Langmuir–Hinshelwood reaction IrF<sub>6</sub>* + SiCl<sub>3</sub>* → IrF<sub>5</sub>* + SiCl<sub>3</sub>F* on the Si termination of IrSi(011) (axis convention b < a < c)
functional: RPBE//rev-vdW-DF2
remark: this method puts whole depositions too far uphill
reaction energy with each species adsorbed separately: -1.12 eV